Simulation summary

MACE-MPA-0+D3(BJ) (machine-learned potential) run on La2ScInO6 (P21/c) finished: bulk modulus = 157 GPa
DFT-PBEsol run on Nb3ZrC2N2 (P3m1) finished: bulk modulus = 304 GPa
DFT-PBE run on LaLuAl2O6 (R3) finished: bulk modulus = 166 GPa
PBE+D3(BJ) run on Sb2S2BrI (Pmn21) finished: bulk modulus = 23 GPa
SevenNet-l3i5 (machine-learned potential) run on Zn4Na4AsPSb2 (I4mm) finished: bulk modulus = 32 GPa
PET-OMAD-S (machine-learned potential) run on WSnSe4 (Imma) finished: bulk modulus = 32 GPa
PET-OMat-S (machine-learned potential) run on Zn3Ti2Ge3 (zinc titanium germanide) (C2/m) finished: bulk modulus = 92 GPa
MACE-MPA-0 (machine-learned potential) run on Al2CdSO3 (R-3m) finished: bulk modulus = 141 GPa
PET-MAD-S 1.6 (machine-learned potential) run on TaNb2V2N5 (tantalum niobium vanadium nitride) (P3m1) finished: bulk modulus = 280 GPa
rigid-ion Morse (force field) run on SnGeSi6O16 (Fmmm) finished: bulk modulus = 293 GPa
DFT-PBE run on Li-Cu compound Li3Cu (Pm-3m) finished: bulk modulus = 27 GPa
DFT (LDA) run on Mn-Ag-Al compound Mn2AgAl (P4/mmm) (remark: not the ground state) finished: bulk modulus = 134 GPa